crystal & symmetry & case & functional & on-site IFC along the stiffest principal axis (rest of the lattice fixed) [eV/Å²] & intermediate principal value of the onsite force-constant tensor Φ$_{ii}$ (all other atoms clamped) [eV/Å²] & smallest eigenvalue of the on-site force-constant matrix with all other atoms held fixed [eV/Å²] \\
\hline
diamond cubic silicon & - & $\mathrm{N_{Si}}$–$\mathrm{Sb_{Si}}$ center, charge 0, C3v symmetry, atom: the defect's N, with 3 Si as neighbours & r²SCAN & 19.5 & 18.9 & 5.57 \\
alpha-quartz SiO2 & P3221 & Hf on Si's site next to interstitial O, charge -1, C1 symmetry, atom: the defect's O, with 1 Si, 1 Hf and 1 O as neighbours & r²SCAN & 18.6 & 15.8 & 5.32 \\
3C-silicon carbide & - & point defect $\mathrm{P_{Si}}$, 3C polytype, charge +1, Td symmetry, atom: the defect's P, with 4 C as neighbours & r²SCAN & 30.3 & 30.3 & 30.1 \\
monoclinic hafnium oxide & - & $\mathrm{Ca_{Hf}}$–$\mathrm{N_{O}}$ center, charge +1, at a 3-fold site of O, C1 symmetry, atom: the defect's N, with 1 O, 2 Hf and 1 Ca as neighbours & r²SCAN & 54.9 & 8.39 & 4.37 \\